First-principles data

crystal, system, functional, remark, result
O vacancy with added N near the Al₂O₃/As-terminated In₀.₅Ga₀.₅As(001) interface, "1.0 Å into the amorphous Al2O3 from interface 1, the upper As-terminated (001) face of In0.5Ga0.5As against Al2O3", HISS, one site in one model; includes a wider rearrangement of the stack; not checked against measurements, "reaction energy ΔE of passivation by atom exchange with N₂ molecules, for a Fermi level in the middle of the In₀.₅Ga₀.₅As band gap (ΔE < 0 if exothermic) -1.36 eV; reaction energy for defect + NH₃ → passivated defect + 3/2 H₂ (negative if exothermic), Fermi level at midgap of In₀.₅Ga₀.₅As -0.13 eV"
an O vacancy with added N near the interface of amorphous ZrO2 on amorphous Al2O3, 0.1 Å into the amorphous Al2O3 from interface 1, DFT-HSE06, one site in one model; includes a wider rearrangement of the stack; a lower structure may be missing; not checked against measurements, "energy change on passivation, atoms exchanged with N₂ molecules, Fermi level at midgap of amorphous ZrO₂ (negative if exothermic) 1.57 eV; reaction energy of passivation by NH₃ with release of 3/2 H₂, Fermi level at midgap of amorphous ZrO₂ (negative = exothermic) 2.68 eV"
an O vacancy with added N near the interface of amorphous Al2O3 on amorphous InGaZnO4, 5.1 Å into the amorphous Al2O3 from interface 2, HISS, one site in one model; includes a wider rearrangement of the stack; a lower structure may be missing; the defect moves or rebonds away from this site; a nearby site is lower; a lower state of another sort isn't counted; an unsure charge correction; not checked against measurements, "energy change on passivation, atoms exchanged with N₂ molecules, Fermi level at midgap of amorphous InGaZnO₄ (negative if exothermic) 1.03 eV; reaction energy of passivation by NH₃ with release of 3/2 H₂, Fermi level at midgap of amorphous InGaZnO₄ (negative = exothermic) 2.26 eV"
defect complex of an oxygen vacancy and an added nitrogen atom near the a-HfO₂/a-InGa₃Zn₂O₈ heterointerface, 0.7 Å into the amorphous InGa3Zn2O8 from interface 1, DFT-HSE06, one site in one model; a nearby site is lower; a lower state of another sort isn't counted; a lower structure may be missing; includes a wider rearrangement of the stack; an unsure charge correction; not checked against measurements, "energy change on passivation, atoms exchanged with N₂ molecules, Fermi level at midgap of amorphous InGa₃Zn₂O₈ (negative if exothermic) -1.14 eV; reaction energy of passivation by NH₃ with release of 3/2 H₂, Fermi level at midgap of amorphous InGa₃Zn₂O₈ (negative = exothermic) -0.03 eV"